Computed values

Q: What does HSE06 give for SnCa2BaBr8 (P2/m)?
A: The calculated band gap is 3.94 eV.

Task: estimate the HSE06 result for IrLaPN (P4/nmm).
Answer: calculated band gap 0.00 eV